When the band of the Ru-C stretch of CH bonded to two C and Ru (mixed with the motion of the slab's own bonds; Ru-Si stretch of Si bonded to Ru and four Si; the lower in wavenumber of 2 such; one mode per cell) at the reacting site after the step Si-H* + RuCp2 → Si-Ru(C5H5)* + CpH on Si(100)-(2×1):H with one H bonded to each Si of every dimer (lateral cell size 1.2 nm²) is calculated with r²SCAN+rVV10 (remark: not checked against measurements; this method's intensities are noisy on Si and Ge, and weak ones by twofold or more; the product may have lower forms; less sure, as it couples to atoms that were held), the infrared intensity (per cell, field normal to the surface) is 1.2 km/mol.